Calculated properties

| crystal | space group | system | functional | remark | result |
|---|---|---|---|---|---|
| alpha-quartz SiO2 | P3_221, No. 154 | defect pair of hafnium substituting for silicon and a hydrogen interstitial (Hf_{Si}–H_{i}), net charge -1 e | r²SCAN | such values missed their lab check | ΔE_B(O 1s) w.r.t. perfect bulk (initial-state approx., 1 atom, 1.9 Å from defect center) -2.29 eV; ΔE_B(O 1s) w.r.t. perfect bulk (initial-state approx., 1 atom, 2.0 Å from defect center) -1.99 eV; ΔE_B(O 1s) w.r.t. perfect bulk (initial-state approx., 1 atom, 2.6 Å from defect center) -1.38 eV; initial-state ΔE_B(O 1s), defective minus perfect crystal, for a single atom 2.7 Å from the defect centre (lower signed value of 2 site types there) -1.61 eV; initial-state chemical shift of the oxygen 1s binding energy, referenced to the perfect lattice, for the atom with the higher value of 2 distinct kinds lying 2.7 Å from the centre of the defect -1.50 eV; ΔE_B(O 1s) w.r.t. perfect bulk (initial-state approx., 1 atom, 2.8 Å from defect center) -0.68 eV |
| monoclinic ZrO2 | P21/c | interstitial Zr, charge +4 | r²SCAN | such values missed their lab check | ΔE_B(O 1s) w.r.t. perfect bulk (initial-state approx., 1 atom, 2.5 Å from defect center) 0.96 eV; ΔE_B(O 1s) w.r.t. perfect bulk (initial-state approx., 1 atom, 3.3 Å from defect center) 0.69 eV; ΔE_B(O 1s) w.r.t. perfect bulk (initial-state approx., 1 atom, 3.4 Å from defect center) 0.56 eV; initial-state ΔE_B(O 1s), defective minus perfect crystal, for a single atom 4.0 Å from the defect centre (lower signed value of 2 site types there) 1.05 eV; initial-state chemical shift of the oxygen 1s binding energy, referenced to the perfect lattice, for the atom with the higher value of 2 distinct kinds lying 4.0 Å from the centre of the defect 1.15 eV; ΔE_B(O 1s) w.r.t. perfect bulk (initial-state approx., 1 atom, 4.4 Å from defect center) 1.12 eV |
| α-Al2O3 | R-3c | In on Al's site, charge 0 | r²SCAN | such values missed their lab check | O 1s core-electron binding energy shift ΔCEBE referenced to defect-free bulk (initial-state model, mean of 3 atoms at a distance of 2.0 Å from the defect centre) 0.15 eV; O 1s core-electron binding energy shift ΔCEBE referenced to defect-free bulk (initial-state model, mean of 3 atoms at a distance of 2.2 Å from the defect centre) -0.08 eV; O 1s core-electron binding energy shift ΔCEBE referenced to defect-free bulk (initial-state model, mean of 3 atoms at a distance of 3.2 Å from the defect centre) 0.06 eV; O 1s core-electron binding energy shift ΔCEBE referenced to defect-free bulk (initial-state model, mean of 3 atoms at a distance of 4.2 Å from the defect centre) -0.12 eV; O 1s core-electron binding energy shift ΔCEBE referenced to defect-free bulk (initial-state model, mean of 2 atoms at a distance of 5.0 Å from the defect centre) 0.11 eV |
| baddeleyite-type HfO2 | - | defect pair of fluorine substituting for oxygen and indium substituting for hafnium (F_{O}–In_{Hf}), charge state 0, at the O site coordinated by 3 Hf at 2.04–2.14 Å | r²SCAN | such values missed their lab check | O 1s core-electron binding energy shift ΔCEBE referenced to defect-free bulk (initial-state model, mean of 2 atoms at a distance of 2.1 Å from the defect centre) -0.03 eV; ΔE_B(O 1s) w.r.t. perfect bulk (initial-state approx., 1 atom, 2.2 Å from defect center) -0.18 eV; ΔE_B(O 1s) w.r.t. perfect bulk (initial-state approx., 1 atom, 2.4 Å from defect center) -0.07 eV; ΔE_B(O 1s) w.r.t. perfect bulk (initial-state approx., 1 atom, 3.1 Å from defect center) 0.05 eV; initial-state ΔE_B(O 1s), defective minus perfect crystal, for a single atom 3.2 Å from the defect centre (lower signed value of 2 site types there) -0.27 eV; initial-state chemical shift of the oxygen 1s binding energy, referenced to the perfect lattice, for the atom with the higher value of 2 distinct kinds lying 3.2 Å from the centre of the defect 0.03 eV |
| hafnium zirconium oxide (HfZrO4) | Pc, No. 7 | defect pair of aluminum substituting for zirconium and silicon substituting for hafnium (Al_{Zr}–Si_{Hf}), polar o-phase, (001) planes stacked Hf/Zr/Hf/Zr, q = -1 | r²SCAN | such values missed their lab check | initial-state chemical shift of the oxygen 1s binding energy, referenced to the perfect lattice, for the atom with the higher value of 2 distinct kinds lying 3.9 Å from the centre of the defect -0.02 eV |
| bixbyite In2O3 | Ia-3 | Ge on In's site next to N on O's site, charge 0, on the In site with 6 O at 2.18 Å | r²SCAN | such values missed their lab check | ΔE_B(O 1s) w.r.t. perfect bulk (initial-state approx., 1 atom, 3.7 Å from defect center) -0.20 eV; ΔE_B(O 1s) w.r.t. perfect bulk (initial-state approx., 1 atom, 4.9 Å from defect center) 0.16 eV |
| monoclinic Ga2O3 | - | hafnium substituting for gallium (Hf_{Ga}), charge state +1, at the Ga site coordinated by 6 O at 1.94–2.07 Å | r²SCAN | such values missed their lab check | O 1s core-electron binding energy shift ΔCEBE referenced to defect-free bulk (initial-state model, mean of 3 atoms at a distance of 2.0 Å from the defect centre) 0.65 eV; initial-state ΔE_B(O 1s), defective minus perfect crystal, for a single atom 2.1 Å from the defect centre (lower signed value of 2 site types there) 0.38 eV; oxygen 1s initial-state chemical shift in binding energy, referenced to the perfect lattice and averaged over the 2 atoms in the higher-valued of 2 distinct sets lying 2.1 Å from the centre of the defect 0.44 eV; ΔE_B(O 1s) w.r.t. perfect bulk (initial-state approx., 1 atom, 3.3 Å from defect center) 0.50 eV |
| indium gallium zinc oxide (InGaZnO4) | P2/m, No. 10 | defect pair of tin substituting for indium and a vacant indium site (Sn_{In}–Va_{In}), Ga and Zn in ordered rows, defect charge -2, first In site: In–O 2.15–2.21 Å (×6), second In site: In–O 2.17–2.23 Å (×6) | r²SCAN | such values missed their lab check | ΔE_B(O 1s) w.r.t. perfect bulk (initial-state approx., 1 atom, 1.5 Å from defect center) -1.11 eV; ΔE_B(O 1s) w.r.t. perfect bulk (initial-state approx., 1 atom, 1.6 Å from defect center) -0.95 eV; O 1s core-electron binding energy shift ΔCEBE referenced to defect-free bulk (initial-state model, mean of 2 atoms at a distance of 2.7 Å from the defect centre) -0.23 eV; ΔE_B(O 1s) w.r.t. perfect bulk (initial-state approx., 1 atom, 2.9 Å from defect center) -1.41 eV; ΔE_B(O 1s) w.r.t. perfect bulk (initial-state approx., 1 atom, 3.0 Å from defect center) -1.42 eV; ΔE_B(O 1s) w.r.t. perfect bulk (initial-state approx., 1 atom, 3.5 Å from defect center) -0.15 eV |
| tetragonal rutile SnO2 | - | defect pair of zinc substituting for tin and a vacant oxygen site (Zn_{Sn}–Va_{O}), net charge 0 e | r²SCAN | such values missed their lab check | ΔE_B(O 1s) w.r.t. perfect bulk (initial-state approx., 1 atom, 2.0 Å from defect center) -0.07 eV; O 1s core-electron binding energy shift ΔCEBE referenced to defect-free bulk (initial-state model, mean of 2 atoms at a distance of 2.2 Å from the defect centre) -0.60 eV; ΔE_B(O 1s) w.r.t. perfect bulk (initial-state approx., 1 atom, 2.5 Å from defect center) -0.85 eV; initial-state ΔE_B(O 1s), defective minus perfect crystal, for a single atom 3.1 Å from the defect centre (lower signed value of 2 site types there) -0.82 eV; oxygen 1s initial-state chemical shift in binding energy, referenced to the perfect lattice and averaged over the 2 atoms in the higher-valued of 2 distinct sets lying 3.1 Å from the centre of the defect 0.34 eV; O 1s core-electron binding energy shift ΔCEBE referenced to defect-free bulk (initial-state model, mean of 2 atoms at a distance of 3.2 Å from the defect centre) 0.26 eV |
| zincite (ZnO) | - | defect pair of indium substituting for zinc and tin substituting for zinc (In_{Zn}–Sn_{Zn}), net charge +1 e | r²SCAN | such values missed their lab check | ΔE_B(O 1s) w.r.t. perfect bulk (initial-state approx., 1 atom, 1.6 Å from defect center) 0.67 eV; O 1s core-electron binding energy shift ΔCEBE referenced to defect-free bulk (initial-state model, mean of 2 atoms at a distance of 2.6 Å from the defect centre) 0.74 eV; O 1s core-electron binding energy shift ΔCEBE referenced to defect-free bulk (initial-state model, mean of 2 atoms at a distance of 2.8 Å from the defect centre) 0.74 eV; initial-state ΔE_B(O 1s), defective minus perfect crystal, for a single atom 3.4 Å from the defect centre (lower signed value of 2 site types there) 0.74 eV; initial-state chemical shift of the oxygen 1s binding energy, referenced to the perfect lattice, for the atom with the higher value of 2 distinct kinds lying 3.4 Å from the centre of the defect 1.08 eV; ΔE_B(O 1s) w.r.t. perfect bulk (initial-state approx., 1 atom, 3.6 Å from defect center) 0.45 eV |